Task: estimate the r²SCAN on HSE06 geometries result for Os on Ga's site in InGaZnO4 [P2/m] (Ga and Zn ordered in rows, charge +3, spin 1, about Cs symmetry, nucleus: In with 6 O at 2.14 to 2.39 Å, 3.72 Å from the atom with the most spin).
Answer: C_Q(¹¹⁵In) 227 MHz and net spin within the atom's Voronoi cell 0.004 electrons

Q: What does DD-PBE0 on HSE06 geometries give for Si(In)-O(i) in cubic In2O3 (charge 0, spin 1/2, on the In site with 6 O at a mean 2.19 Å, about C1 symmetry, nucleus: In with 7 O at 2.09 to 2.47 Å, 2.09 Å from the atom with the most spin) (remark: this charge is never the stable one)?
A: The C_Q(¹¹⁵In) is 211 MHz and the net spin within the atom's Voronoi cell is -0.006 electrons.